Calculated properties

At the r²SCAN level, Ca2Ag4F9 [C2/c] shows a net spin moment of 0.07 μB per atom.

At the r2SCAN+U level, RbPb2PuO6 [R3] shows a net spin moment of 0.00 μB per atom.

According to r2SCAN+U, Cu2ZnO3 [Pmmn] has a net spin moment of 0.00 μB per atom.

According to r2SCAN+rVV10, K2MnPu2Se6 [C2/m] has a net spin moment of 1.18 μB per atom.

According to r²SCAN, La4CuZn [P4/mmm] has a net spin moment of 0.34 μB per atom.

At the r²SCAN level, Ce3InS6 [P21212] shows a net spin moment of 0.10 μB per atom.

At the r2SCAN+rVV10 level, Cs3La2CeS6 [C2/m] shows a net spin moment of 0.08 μB per atom.

At the r2SCAN+U level, CaPuF6 [R-3m] shows a net spin moment of 0.50 μB per atom.

According to r²SCAN, LaY2Pt [Pnma] has a net spin moment of 0.20 μB per atom.

According to r2SCAN+U+rVV10, CsV2I8 [P-1] has a net spin moment of 0.27 μB per atom.

At the r²SCAN level, Ra2CaRuO6 [Fm-3m] shows a net spin moment of 0.00 μB per atom.

According to r²SCAN, HfNi14Ga [P4/mmm] has a net spin moment of 0.46 μB per atom.

According to r²SCAN, Sc2VCo5B2 [P4/mbm] has a net spin moment of 0.17 μB per atom.

At the r2SCAN+U level, Ca2NiAtO6 [P21/c] shows a net spin moment of 0.10 μB per atom.

According to r2SCAN+U, Ca2UMoO6 [R3] has a net spin moment of 0.40 μB per atom.

At the r2SCAN+U level, MgVO2 [R-3m] shows a net spin moment of 0.00 μB per atom.

At the r²SCAN level, Nb4VIr5 [P4/mmm] shows a net spin moment of 0.00 μB per atom.

According to r2SCAN+rVV10, CoCd4Po5 [I-4] has a net spin moment of 0.00 μB per atom.

At the r²SCAN level, Co3RhAl4 [P4/mmm] shows a net spin moment of 0.03 μB per atom.

According to r²SCAN, Zr6Fe2Cu [Immm] has a net spin moment of 0.00 μB per atom.

At the r²SCAN level, La2MnPd3Ge4 [P-4m2] shows a net spin moment of 0.00 μB per atom.

According to r²SCAN, CuInCr4S8 [R3m] has a net spin moment of 0.86 μB per atom.

At the r²SCAN level, NaEuW2O8 [I-4] shows a net spin moment of 0.50 μB per atom.

At the r²SCAN level, Hf2VCr3 [R-3m] shows a net spin moment of 0.00 μB per atom.

At the r²SCAN level, LiCuScF6 [P42nm] shows a net spin moment of 0.00 μB per atom.

According to r2SCAN+U, chromium(III) oxyhydroxide [Pmn21] has a net spin moment of 0.00 μB per atom.

At the r²SCAN level, VMn2Co [Fm-3m] shows a net spin moment of 1.22 μB per atom.

According to r²SCAN, Sr8AuGa2 [Cm] has a net spin moment of 0.07 μB per atom.

At the r²SCAN level, rhodium(IV) fluoride [Fdd2] shows a net spin moment of 0.20 μB per atom.

At the r²SCAN level, Cu2In2O5 [P2/c] shows a net spin moment of 0.00 μB per atom.

At the r²SCAN level, Ta2CrSi6 [C222] shows a net spin moment of 0.00 μB per atom.

According to r²SCAN, Na2PuSbS4 [P2/m] has a net spin moment of 0.00 μB per atom.